| compound | symmetry | system | theory | remark | result |
|---|---|---|---|---|---|
| hydroxyl-covered α-phase Al<sub>2</sub>O<sub>3</sub>(0001), terminal OH 5.1 nm⁻², bridging OH 5.1 nm⁻² | - | etch step *Al + *OH + HBr(g) → *Al-Br + H2O(g) (HBr turning OH into H2O), simulation cell of 1.37 nm² | r2SCAN+rVV10 | other bonds change too | Al–Br distance of the newly created bond at the product geometry 2.32 Å |
| aniline adsorbed on amorphous Si3N4 with 4.3 F and 4.3 NH per nm² | - | coverage 0.86 per nm², intact | r2SCAN+rVV10 | one small patch, and a learned potential made the glass; the surface is metastable, as it has a lower form | E<sub>def</sub>(surface) 0.64 eV; E<sub>def</sub>(adsorbate) 0.05 eV; interaction energy of the strained adsorbate and surface in the distortion/interaction analysis -1.60 eV; non-local van der Waals contribution to the adsorption energy -0.43 eV |
| nitrided SiO<sub>2</sub> layer on (11-20)-oriented 4H-SiC | - | C atom (bonded to 1 C at 1.67 Å and 3 Si at 1.93 to 1.94 Å; bonded to the added C; 5.1 Å into the 4H-SiC from the interface) at C on Si's site (charge 0; 3.7 Å into the 4H-SiC from the interface) in a stack | PBEsol ΔSCF on HSE06 geometries | atoms' shifts narrowly missed their lab check; one small model of the interface | C 1s core-level shift relative to the same atom in the defect-free structure 0.62 eV; C 1s core-level shift in the initial-state approximation, with respect to the same atom in the absence of the defect 0.73 eV; final-state term of ΔE<sub>B</sub>(C 1s) relative to the same atom in the defect-free model -0.11 eV |
| aqueous reaction of water with the GeO<sub>2</sub> model cluster Ge(OH)<sub>3</sub>-OGe(OH)<sub>3</sub> that breaks the Ge–O bond | - | associative route in pure H₂O, 4 explicit waters in addition to the reactants | ωB97M-V/SMD//B3LYP-D4 | this method missed its lab check | largest free energy barrier at 25 °C measured from the reactants or any preceding minimum 51.6 kJ/mol; per-bond log10 TST rate (rate in s⁻¹) in water alone at T = 25 °C 3.8 |
| gas-phase ligand exchange Pt(CH3)3Cp + BH3 → PtH(CH3)2Cp + BH2CH3 | - | - | ωB97X-D3(BJ) | - | ΔS<sub>rxn</sub> at 298 K and 1 bar 23.7 J/(mol K) |
| bixbyite In2O3 | Ia-3 | Mg on In's site next to N on O's site, charge +1, C1 symmetry, local vibrational mode: the 2nd highest of 2, in a phonon gap | RPBE at r2SCAN's lattice | its lab check passed, but had no case like this; may lie within the host's longitudinal optical band | harmonic wavenumber ν̃ 265 1/cm |
| amorphous gallium zinc oxide with an atomic Ga:Zn ratio of 5:1 | - | Zn atom (bonded to 4 O; 2.94 Å from the defect) at an O vacancy holding two H (charge 0; as two H on metals; the missing O was bonded to 3 Ga; nearest metals Ga at 1.7 Å, Ga at 1.9 Å, Ga at 2.0 Å, Ga at 3.2 Å and Zn at 3.2 Å) | r²SCAN | not checked against measurements; a learned potential made the glass; includes a lasting rearrangement of the glass; with the core hole its sign may differ | Zn 1s XPS binding energy shift (initial-state approximation) referenced to the mean of all Zn sites in the defect-free film 0.02 eV; change in the atom's initial-state Zn 1s binding energy on introducing the defect -0.13 eV |
| In-doped Si<sub>3</sub>Ge (P-4m2, 3.12% of Ge sites substituted, 3.8×10²⁰ cm⁻³) | - | ordered alloy, neutral dopants in a periodic supercell, undoped r2SCAN lattice parameters, without SOC | TASK on r2SCAN geometries | the same calculation in HSE06 missed its lab check | computed dopant-induced band-gap change ΔE<sub>g</sub> between host-derived band edges -0.108 eV |
| free-standing Hf<sub>0.5</sub>Zr<sub>0.5</sub>O<sub>2</sub> slab (parent phase: monoclinic P21/c, orientation: (001), cation layers: 6) | - | Hf/Zr planar ordering, 2×1 surface supercell, bare, 2 Dy_Hf and 1 V_O per 53 Å² cell, dopants in the outermost cation layer at the face that was at the lower vacuum level before doping | r2SCAN+rVV10 | not checked against measurements | solution energy per Dy, taking up bixbyite Dy<sub>2</sub>O<sub>3</sub> and giving off monoclinic HfO<sub>2</sub> -0.222 eV per Dy; doping-induced change in the vacuum-level step (face with the higher undoped vacuum level minus face with the lower) 0.65 eV |
| an O vacancy near the interface of SiO2 on the polar faces of Al0.25Ga0.75N | - | 1.0 Å into the amorphous SiO2 from interface 1, the metal face, (0001), of Al0.25Ga0.75N against SiO2 | HSE06 | one site in one model; a metastable level; this method missed its lab check | energy of the +1/0 transition level relative to the valence-band edge of Al<sub>0.25</sub>Ga<sub>0.75</sub>N 1.85 eV |
| h-boron nitride | - | (B<sub>N</sub>–Mg<sub>B</sub>) defect complex, at the measured lattice, charge +1, atom: N with 3 B at 1.47 to 1.48 Å and 1 Mg at 2.26 Å, 2.3 Å from the defect | HSE06 ΔSCF on r2SCAN geometries | such values missed their lab check | N 1s core-level binding energy shift from the defect-free crystal 1.64 eV |
| hydroxylated monoclinic HfO<sub>2</sub>(-111) with 2.3 terminal and 2.3 bridging OH/nm² | - | reaction Ru(dmbd)(CO)3 → Ru(dmbd)(CO)2* + CO (neutral ligand's displacement; dmbd = 2,3-dimethylbutadiene), A = 1.31 nm² per surface cell | ωB97M-V//r2SCAN+rVV10 | not checked against measurements; the barrier may be largely the molecule's release from another site | activation energy from the adsorbed state 1.66 eV; apparent activation energy (TS relative to the separated reactants) 0.55 eV; reverse activation energy from the adsorbed products 0.65 eV; overall reaction barrier, maximum energy rise from any state to a subsequent state, including product desorption 1.66 eV |